DFT results

Task: estimate the hybrid DFT (HSE06) result for Bi substituting for In (site 2 of 2) in scandium indium nitride Sc₉In₃N₂ (P3̄m1) (1-in-6 replacement).
Answer: mean density of states in a window of roughly ±0.4 eV centred on EF 0.684 states/eV per atom

Q: What does r2SCAN+SOC give for a neutral Ag-on-Pd antisite defect in intermetallic Sr₅Pd₂Ag (Fmmm) (32-atom supercell)?
A: The mean density of states in a window of roughly ±0.4 eV centred on EF is 0.593 states/eV per atom.

Task: estimate the optB88-vdW result for a neutral Ir-on-Ta antisite defect in intermetallic LaTa₂Ir₂ (I4/mmm) (25-atom supercell).
Answer: mean density of states in a window of roughly ±0.4 eV centred on EF 0.710 states/eV per atom

Q: What does WC give for Si substituting for As (12-fold site) in As₃Ca₂Mg₅N₂ (I4/mmm) (1-in-12 replacement)?
A: The mean density of states in a window of roughly ±0.4 eV centred on EF is 0.398 states/eV per atom.

Task: estimate the HISS result for zircon-type ytterbium orthovanadate (remark: doubtful: the run may have ended in a false, metastable or unconverged electronic or spin state).
Answer: mean density of states in a window of roughly ±0.4 eV centred on EF 0.463 states/eV per atom and spin polarisation of the electronic states near the Fermi level -100 %

Q: What does DFT-PBEsol give for Sc substituting for Ti (11-fold site) in titanium silicide Ti₂Si₃ (Fmmm) (1-in-12 replacement)?
A: The mean density of states in a window of roughly ±0.4 eV centred on EF is 0.367 states/eV per atom.

Q: What does hybrid DFT (HSE06) give for Sb substituting for Ge in yttrium ruthenium germanide YRu₂Ge₂ (I4/mmm) (1-in-10 replacement)?
A: The mean density of states in a window of roughly ±0.4 eV centred on EF is 0.352 states/eV per atom.

Q: What does MS-B86bl give for Cl substituting for Te in Ag₂SeTe₂ (P1̄) (1-in-14 replacement)?
A: The mean density of states in a window of roughly ±0.4 eV centred on EF is 0.453 states/eV per atom.

Task: estimate the r2SCAN+SOC result for Mg substituting for Ta in C15 Cr₂Ta (1-in-8 replacement).
Answer: mean density of states in a window of roughly ±0.4 eV centred on EF 0.714 states/eV per atom

Task: estimate the r2SCAN+D3(BJ) result for Ga substituting for Ta in 2H-tantalum diselenide (P6₃/mmc) (1-in-8 replacement) (remark: doubtful: the cells may differ in a second way, such as a distortion that only some of them made, so their differences needn't come from the stated change).
Answer: mean density of states in a window of roughly ±0.4 eV centred on EF 0.501 states/eV per atom

Task: estimate the DFT-PBEsol result for Cu substituting for Pd (site 1 of 3) in Sr2Pd4ZnP3 (P-4m2) (1 in 16).
Answer: mean density of states in a window of roughly ±0.4 eV centred on EF 0.455 states/eV per atom

Q: What does r2SCAN+SOC give for In substituting for Au in strontium platinum gold germanide Sr₂Pt₃AuGe₄ (P4̄m2) (1-in-4 replacement)?
A: The mean density of states in a window of roughly ±0.4 eV centred on EF is 0.407 states/eV per atom.